Computed values

WMoN2 (P63/mmc) / PBEsol / lowest Γ-point phonon frequency excluding acoustic modes (imaginary reported as negative): 79.99 cm^-1
Cs2HgGeBr6 (P4/mmm) / PET-MAD-S 1.6 (machine-learned potential) / E_form: -1.33 eV atom⁻¹
GeSi3O8 (C2), +2% biaxial strain in the (001) plane / r²SCAN / atomic volume: 15.0 A^3/atom
ScB3N4 (Imm2), on the lattice of AlB3N4 / r2SCAN+rVV10 / average nearest-neighbour interatomic distance: 1.485 Å / ⟨d_NN⟩ (Sc site, 3-fold coordination): 1.750 Å
Sc3AlGaN5 (Imm2), +0.75% isotropic strain within the (010) plane / PBE (remark: doubtful) / low-frequency dielectric constant: 173.1
tin ditelluride (SnTe2) (Fd-3m), -1.5% isotropic strain within the (001) plane / PBE+D3(BJ) (remark: doubtful) / E_strain: 1.681 meV atom⁻¹
In3Al3PSb5 (P3m1) / LDA / lattice constant a: 4.369 Å / cell parameter along the c axis: 21.50 Å / crystallographic density D_x: 4.974 g/cc / average nearest-neighbour interatomic distance: 2.648 Å
ordered Si0.125Ge0.875 (P-43m), +1% isotropic strain within the (110) plane / GFN1-xTB (tight binding) / atomic volume: 24.3 A^3/atom